First-principles data

At the MACE-MPA-0 (machine-learned potential) level, InAl5As3Sb3 (P3m1) shows an E_f of -0.25 eV atom⁻¹.